Simulation summary

Formula  Space group  Theory  Remark  Mean spins by Hirshfeld partitioning (V) [μB]
PtNi₂V  #119  r2SCAN  The state that began with all its spins parallel has lost its moments, and lies 7.0 meV per spin above this order in r2SCAN, which is far less than parallel spins do in the model. So its spins don't follow the model, and none of these values can be relied on  0.66
MoVTe₄  #8  r2SCAN  -  0.74